LiYTe2 (space group R-3m)
functional: PET-OMat-S (machine-learned potential)
second-order elastic constant C44: 14.94 GPa
Poisson's ratio from the Hill-averaged bulk and shear moduli: 0.251
longitudinal acoustic velocity (polycrystalline average): 3.371 km/s
shear sound speed (polycrystalline): 1.943 km/s
Debye temperature from elastic constants: 209.5 K